First-principles data

According to ωB97M-V/SMD//B3LYP-D4, TS3 for water cleavage of the Si–N bond in Si(NHSiH3)(NH2)2–NHSiH3, a silicon nitride cluster model, in aqueous solution (3 further explicit waters, in pure water, associative path; at this point: H transfer) has a Si-N Wiberg bond order (bond to the leaving group) of 0.70 and an intrinsic atomic orbital charge on the leaving N of -1.19 e. At the B3LYP-D4/C-PCM level, the TS2 structure for aqueous-phase Si–N scission of SiF3-NHBH2 (a molecular model of SiBN) by the OH⁻ anion (3 further explicit waters, etchant at 1 mol/L, associative path; at this point: Si-N breaks and 2 H transfers) shows a Si-N distance (bond to the leaving group) of 1.983 Å and a magnitude of the imaginary frequency of 739 cm-1. At the r²SCAN on HSE06 geometries level, the Ca–Hf complex (Ca(Y)–Hf(Y)) in C-type Y2O3 (charge -1, spin 1/2, on the Y site with 6 O at a mean 2.28 Å and the Y site with 6 O at a mean 2.28 Å, about C1 symmetry) shows a net spin on all the Ca atoms of 0.00 electrons, a net spin on all the Hf atoms of 0.00 electrons, a net spin on all the O atoms of 0.39 electrons and a net spin on all the Y atoms of 0.60 electrons. According to PBEsol on HSE06 geometries, the F–vacancy complex (F(O)–V(O)) in hexagonal La2O3 in P-3m1, No. 164 (charge -3, spin 1, on the O site with 6 La at a mean 2.73 Å and the O site with 4 La at a mean 2.39 Å, about C1 symmetry, nucleus: La with 6 O at 2.41 to 2.94 Å, 3.71 Å from the atom with the most spin) (remark: the ground state is unsure) has a net spin on the atom (in its Voronoi cell) of 0.123 electrons. At the harmonic transition-state theory on RPBE//rev-vdW-DF2 level, Hf(N(CH3)2)3(NH3)* ⟶ Hf(N(CH3)2)3* + NH3* at the Hf/N-terminated HfN(100) surface (remark: the barrier may be too low, as DFT didn't follow the whole path) shows a log10 of the forward rate constant in s⁻¹ (200 °C) of 0.6, a log10 of the forward rate constant in s⁻¹ (300 °C) of 2.7, a log10 of the forward rate constant in s⁻¹ (400 °C) of 4.2 and a log10 of the backward rate constant in s⁻¹ (300 °C, per site at unit coverages) of -7.7. At the r2SCAN level, a Zn atom (bonded to 4 O; 2.90 Å from the defect) at interstitial H (charge +1; as a hydroxyl; nearest metals Zn at 2.4 Å, Ga at 2.5 Å, In at 2.7 Å, Zn at 2.8 Å and Zn at 2.9 Å) in amorphous indium gallium zinc oxide with an atomic ratio of In:Ga:Zn = 1:2:1 (remark: such values missed their lab check; a learned potential made the glass) shows a quadrupole coupling C_Q of ⁶⁷Zn of -24.1 MHz and a field-gradient asymmetry η of 0.26. According to HSE06, the Be–Ti complex (Be(Al)–Ti(Al)) in w-AlN (charge +1, spin 1/2, about Cs symmetry, nucleus: N with 3 Al at 1.89 Å, with the most spin) has an isotropic ¹⁴N hyperfine coupling a of 21.9 MHz, an axial ¹⁴N hyperfine coupling b (A∥ = a + 2b) of 35.4 MHz, a quadrupole coupling eQVzz/h of ¹⁴N of 5.79 MHz, a field-gradient asymmetry η of 0.00, a net spin on the atom (in its Voronoi cell) of 0.769 electrons and a net s spin on the atom (in its PAW sphere) of 0.018 electrons. At the r²SCAN ΔSCF on r²SCAN+rVV10 geometries level, a Cl atom (bonded to Si of the surface) of reacted SiH2Cl2 (split into ClH2Si (on Ge) and Cl (on Si)) on clean Si0.5Ge0.5(100)-p(2×2) with buckled dimers (coverage 0.82 per nm²) (remark: its lab check passed, but had no case like this; one random arrangement of the alloy; other products may be lower) shows a core-level Cl 2p3/2 binding energy (from the vacuum level of the adsorbate-free surface, calibrated to one measured line) of 203.94 eV.